1. Cd9O2S7 (P-4m2, no. 115): r2SCAN+rVV10 theoretical density 5.18 g cm⁻³, signed distance to the hull of all other phases (positive above) 37 meV atom⁻¹, E_coh 3.04 eV atom⁻¹